Computed values

When LiAlGeS4 (I-4) is calculated with r2SCAN, the V_zz at the Li nucleus is 0.103 ×10²¹ V/m², the quadrupole asymmetry parameter for lithium is 0.00, the Li NQCC (absolute value) is 0.100 MHz, the highest Li NQR frequency is 0.050 MHz, the V_zz at the Al nucleus is 0.54 ×10²¹ V/m² and the quadrupole asymmetry parameter for aluminum is 0.00.
We ran r2SCAN on BaUPO2 (Cmcm) and found that its V_zz at the O nucleus is 0.29 ×10²¹ V/m², its quadrupole asymmetry parameter for oxygen is 0.92, its O NQCC (absolute value) is 0.179 MHz and its highest O NQR frequency is 0.048 MHz.
We ran r2SCAN+U+rVV10 on CsAg4Mn3Cl12 (R32) and found that its Fermi-level DOS projected onto Ag 4d orbitals (per eV per Ag atom) is 0.39, its Fermi-level DOS projected onto Mn 3d orbitals (per eV per Mn atom) is 0.71 and its Fermi-level DOS projected onto Cl 3p orbitals (per eV per Cl atom) is 0.44.
We ran r2SCAN on MgZrPtCu (F-43m) and found that its unscreened free-electron (Drude) plasma energy is 4.74 eV, its lowest volume plasmon energy E_p is 13.47 eV, its solar energy absorption of an opaque layer is 44 %, its daylight transmission at 10 nm thickness is 32 % and its mean imaginary part of the interband dielectric function from 800 to 2500 nm is 28.
When Cd3Ga2Te6 (C2) is calculated with r2SCAN+rVV10, the V_zz at the Ga nucleus is 2.28 ×10²¹ V/m², the quadrupole asymmetry parameter for gallium is 0.91, the Ga NQCC (absolute value) is 9.41 MHz and the highest Ga NQR frequency is 5.32 MHz.
We ran r2SCAN on AgIrO4 (P-1) and found that its elastic stiffness C45 is 1.0 GPa, its elastic stiffness C46 is -5.1 GPa and its elastic stiffness C56 is -1.3 GPa.
When MgRhSb (Pnma) is calculated with r2SCAN, the DOS(E_F) (with SOC) is 0.54 per eV per atom.
When Pd7CuAs2 (I4/mmm) is calculated with r2SCAN, the palladium 4d occupation number per atom is 9.2, the occupied Pd 4d band center relative to the Fermi level is -3.07 eV, the copper 3d occupation number per atom is 9.8, the occupied Cu 3d band center relative to the Fermi level is -1.92 eV, the arsenic 4s occupation number per atom is 1.6 and the occupied As 4s band center relative to the Fermi level is -12.29 eV.
We ran r2SCAN on Ca5Au2Cd (I4/mcm) and found that its absorption cross section per unit volume of a small sphere in water from 400 to 700 nm is 61 μm²/μm³ and its absorption cross section per unit volume of a small sphere in water from 700 to 1350 nm is 4.9 μm²/μm³.
When CdInGaTeSe3 (P1) is calculated with r2SCAN+rVV10, the calculated smallest direct gap including spin–orbit coupling (SOC) is 1.42 eV.
We ran r2SCAN on Ni2Pt3Cu (P4/mmm) and found that its absorption cross section per unit volume of a small sphere in water from 400 to 700 nm is 15 μm²/μm³ and its absorption cross section per unit volume of a small sphere in water from 700 to 1350 nm is 3.2 μm²/μm³.
When LaCuH4 (P21/m) is calculated with r2SCAN, the mean Bader basin volume V_Bader of La is 20.3 Å3, the mean Bader basin volume V_Bader of Cu is 12.4 Å3 and the mean Bader basin volume V_Bader of H is 6.8 Å3.
When SrLaGe4 (I-4m2) is calculated with r2SCAN, the lanthanum 5d occupation number per atom is 2.1, the occupied La 5d band center relative to the Fermi level is -2.42 eV, the lanthanum 4f occupation number per atom is 0.2, the occupied La 4f band center relative to the Fermi level is -1.44 eV, the germanium 4s occupation number per atom is 1.4 and the occupied Ge 4s band center relative to the Fermi level is -8.91 eV.
When Na3Cr3GeO8 (R-3m) is calculated with r2SCAN+U, the oxygen 2p occupation number per atom is 5.1 and the occupied O 2p band center relative to the valence band maximum is -3.28 eV.
We ran r2SCAN on ScPd2Sn2 (Pmmn) and found that its plasma energy ħω_p is 3.85 eV, its rms electron group velocity at E_F is 5.98 ×10⁵ m/s, its ρ_0λ product is 21.2 ×10⁻¹⁶ Ω m², its ω_p,min is 2.24 eV, its plasma frequency along the direction where it is highest is 4.69 eV and its electrical resistivity times electron mean free path (ρ·λ) for transport along the best axis is 15.3 ×10⁻¹⁶ Ω m².
When RbAgTcCl6 (P-31c) is calculated with r2SCAN+rVV10, the Cl NQCC (absolute value) is 28.5 MHz and the highest Cl NQR frequency is 14.5 MHz.
When Na2Mn2PdO6 (C2/m) is calculated with r2SCAN+U, the Mn NQCC (absolute value) is 17.2 MHz and the highest Mn NQR frequency is 5.10 MHz.
We ran r2SCAN+rVV10 on K2TlGa3I6 (C2/m) and found that its V_zz at the K nucleus is -0.39 ×10²¹ V/m², its quadrupole asymmetry parameter for potassium is 0.04, its K NQCC (absolute value) is 0.573 MHz, its highest K NQR frequency is 0.287 MHz, its V_zz at the Tl nucleus is -1.89 ×10²¹ V/m² and its quadrupole asymmetry parameter for thallium is 0.16.
When Tl2VCl4 (I4/mmm) is calculated with r2SCAN+U+rVV10, the total magnetic moment per atom is 0.00 Bohr magnetons per atom.
We ran r2SCAN on Mg8RuAg2 (Immm) and found that its unscreened free-electron (Drude) plasma energy is 4.45 eV, its minimum Drude plasma frequency over polarization directions is 3.04 eV, its lowest volume plasmon energy E_p is 11.28 eV, its quasi-static Q_LSPR (−ε_1/ε_2) at 633 nm is 0.24, its solar energy absorption of an opaque layer is 33 % and its daylight transmission at 10 nm thickness is 19 %.
When Pd8CuGa2 (Immm) is calculated with r2SCAN, the first-neighbor distance r(Pd–Ga) is 2.57 Å and the first-neighbor distance r(Pd–Cu) is 2.62 Å.
We ran r2SCAN on barium orthogermanate (Pna21) and found that its energy separation between the two highest valence bands is 0.00 eV.
When Y4NiSn8 (Pmm2) is calculated with r2SCAN, the formation enthalpy is -0.62 eV per atom.
We ran HSE06 on BaAgScSe2S (Cmcm) and found that its calculated E_g is 1.85 eV.
When Cr2AsN (Pmmn) is calculated with r2SCAN, the product of resistivity and electron mean free path along the least favourable axis is 112 ×10⁻¹⁶ Ω m².
We ran r2SCAN on Mo4Mn2Al3C3 (C2/c) and found that its average volume per atom is 12.8 Å3/atom.
When CrP4O12 (C2/c) is calculated with r2SCAN+U, the average spin moment per Cr atom including induced moments is 2 μ_B.
We ran r2SCAN on Zr5AgSb3 (P63/mcm) and found that its imaginary part of the dielectric constant due to interband transitions at 0.5 eV is 67, its imaginary part of the dielectric constant due to interband transitions at 0.75 eV is 44, its imaginary part of the dielectric constant due to interband transitions at 1 eV is 33, its imaginary part of the dielectric constant due to interband transitions at 1.25 eV is 26, its imaginary part of the dielectric constant due to interband transitions at 1.5 eV is 23 and its imaginary part of the dielectric constant due to interband transitions at 2 eV is 20.
We ran r2SCAN on Y2P (Pnma) and found that its yttrium 4d occupation number per atom is 2.1, its occupied Y 4d band center relative to the Fermi level is -1.76 eV, its phosphorus 3p occupation number per atom is 3.9 and its occupied P 3p band center relative to the Fermi level is -3.24 eV.
We ran r2SCAN+U on YbUSi2O7 (C2) and found that its calculated fundamental gap including spin–orbit effects is 0.00 eV.
When NbNiCu (P-6m2) is calculated with r2SCAN, the mean imaginary part of the interband dielectric function from 800 to 2500 nm is 27.
When Ti4RhIr (P4/mmm) is calculated with r2SCAN, the unscreened free-electron (Drude) plasma energy is 3.78 eV, the minimum Drude plasma frequency over polarization directions is 3.04 eV, the lowest volume plasmon energy E_p is 10.54 eV, the solar energy absorption of an opaque layer is 41 %, the daylight transmission at 10 nm thickness is 13 % and the hyperbolic spectral bandwidth Δ(ħω) is 0.00 eV.